DFT results

According to MACE-MPA-0 (machine-learned potential), AgRh2CoAl4 (R-3m) has a K_0 of 162 GPa.
According to DFT-HSE06, PtPd2Cu6 (C2/m) has a calculated band gap E_g of 0.00 eV.